DFT results

Co3Te8 (R-3, No. 148), (01-12) slab by DFT (r2SCAN) -> work function φ 4.80 eV
D8m pentatungsten trisilicide, (321) slab by DFT (r2SCAN) -> work function φ 4.45 eV
Mg2PdCd2 (I4/mmm), (110) surface by DFT (r2SCAN) -> work function φ 4.11 eV
Ni5GaAl2 (Cmmm, No. 65), (221) slab, spin polarization neglected by DFT (r2SCAN) -> work function φ 4.90 eV
RuBe3 (I4/mmm, No. 139), (001) slab by DFT (r2SCAN) -> work function φ 3.96 eV
BaNbS3 (P63/mmc), (11-20) surface by DFT (PBEsol) -> work function φ 4.23 eV
Hf3FeGe3 (C2/m, No. 12), (001) slab by DFT (r2SCAN) -> work function φ 3.93 eV
Gd3Zn11 (Immm, No. 71), (123) slab by DFT (r2SCAN) -> work function φ 3.78 eV